| formula | space group | case | functional | remark | ρλ at constant λ [×10⁻¹⁶ Ω m²] |
|---|---|---|---|---|---|
| rock-salt YBi | Fm-3m | after r2SCAN structural relaxation | r2SCAN + SOC | without dispersion, so weakly bound layers or chains may lie too far apart | 60.0 |
| SrPd3O4 | Pm-3n | after r2SCAN structural relaxation | PBEsol | it has a gap, or nearly one, in some functional, so may be no metal | 91.7 |